With HSE06-D3(BJ), we obtain for the band of the symmetric N-H stretch of NH2 bonded to Si (4 modes per cell) at the reacting site after the step N-H* + HfCl4 → N-HfCl3* + HCl on α-cristobalite SiO$_2$(101) with a surface NH$_2$ density of 4.9 nm⁻² (supercell cross-section 1.6 nm²) (remark: not checked against measurements; one of several forms of this termination; the product may have lower forms) an integrated IR absorption intensity per cell, polarised along the surface normal of 25 km/mol.
With r2SCAN+rVV10, we obtain for the band of the antisymmetric Si-H stretch of SiH3 bonded to Ge (2 modes per cell) at the reacting site after the step SiH4(g) → SiH3* + H* (at the two atoms of one dimer (bare Si and bare Ge)) on H/Si(001)-(2×1) (fully covered apart from the reacting sites) (supercell cross-section 2.4 nm²) (remark: not checked against measurements; this method's intensities are noisy on Si and Ge, and weak ones by twofold or more; the product may have lower forms) an integrated IR absorption intensity per cell, polarised along the surface normal of 12 km/mol.
With r2SCAN+rVV10, we obtain for the band of the O-H stretch of OH bonded to two Al (the higher in wavenumber of 2 such; 2 modes per cell) at the reacting site before the step O-H* + HfCl4 → O-HfCl3* + HCl on surface-hydroxylated α-Al$_2$O$_3$(0001) with bridge-bonded OH at an areal density of 15.3 nm⁻² (supercell cross-section 1.4 nm²) (remark: not checked against measurements) an integrated IR absorption intensity per cell, polarised along the surface normal of 25 km/mol.
Calculations on the band of the antisymmetric Si-N stretch of NH bonded to two Si (one mode per cell) on a-Si$_3$N$_4$ surface (4.3 NH$_2$ nm⁻², 4.3 NH nm⁻²) (supercell cross-section 1.2 nm²) with r2SCAN+rVV10 (remark: not checked against measurements; one small patch, and a learned potential made the glass) yield an integrated IR absorption intensity per cell, polarised along the surface normal of 0.0 km/mol.
With r2SCAN+rVV10, we obtain for the band of the torsion of OH2 bonded to Ga (mixed with the torsion of OH bonded to Ga; the 3rd highest in wavenumber of 3 such; one mode per cell) on (0001) surface of GaN with three quarters of the outermost gallium atoms bonded to OH and the remainder to H$_2$O (supercell cross-section 1.0 nm²) (remark: not checked against measurements; the slab has an unscreened polarization field) an integrated IR absorption intensity per cell, polarised along the surface normal of 0.0 km/mol.
Calculations on the band of the bend of GeH bonded to three Ge (4 modes per cell) at the reacting site before the step Ge-H* + HfCl4 → Ge-HfCl3* + HCl on H–Ge(100)(2×1) with one Ge–H bond per dimer atom (supercell cross-section 1.3 nm²) with r2SCAN+rVV10 (remark: not checked against measurements; this method's intensities are noisy on Si and Ge, and weak ones by twofold or more) yield an integrated IR absorption intensity per cell, polarised along the surface normal of 1.3 km/mol.